formula  symmetry  system  functional  calculated Eg [eV]
ZrPtSi  F-43m  (110) surface, 4.3 Å film  rev-vdW-DF2  0.0
InGaAlAs₃  -  (101̄0)-oriented film, thickness t ≈ 7 Å (ordered-cell indices)  HSE03  1.4
Cd5HgS6  Cm  -  PBE0@PBE  2.4
CdZnS₂  R3m, No. 160  -  HSE03  2.2